DFT (r2SCAN) predicts that rhombohedral Sn4SiC3 (R3m) has a calculated energy gap of 0.00 eV. BEEF-vdW gives orthorhombic CuHgBeSe3 (Imm2) (on the lattice of BeHgCuS3) a calculated energy gap of 0.00 eV. PBEsol+DMFT predicts that Fe5B2Ga (I4/mcm) (on the lattice of Fe5B2Si) has a calculated energy gap of 0.00 eV. PBE0-1/3 predicts that YLuAl2O6 (P-3m1) has a calculated energy gap of 6.84 eV. HISS gives HfFeCo4 (F-43m) a calculated energy gap of 0.00 eV. hybrid DFT (HSE06) predicts that rhombohedral ordered CaNiSi0.75Ge0.25 (R3) (+4.5% biaxial strain in the (0001) plane, other dimensions held) has a calculated energy gap of 0.00 eV. DFT (LDA) predicts that Ni2Co5Cu (Cmmm) has a calculated energy gap of 0.00 eV. hybrid DFT (HSE06) gives monoclinic Al2HfF8 (C2/m) a calculated energy gap of 3.87 eV.